DFT results

Calculations on a neutral missing Se atom (v_Se) (site 1 of 3) in trigonal Pt₃TeS₂Se₃ (P3m1, #156) (36-atom cell, from the pure elements) with r²SCAN+D3(BJ) yield an E_f of 1.53 eV.
Calculations on Hf substituting for Ti in TiRhCu4 (F-43m) (1 in 4) with PBEsol yield a ΔE_sub of -0.65 eV.
With r2SCAN, we obtain for Cl substituting for O in SrLu2O4 (I41/amd) (1 in 16) a ΔE_sub of 4.07 eV.
With HISS+SOC, we obtain for an orthorhombic HfTi₂SiO₈(100) slab (Cmm2, #35) (9.6 Å film) a calculated direct band gap of 3.528 eV.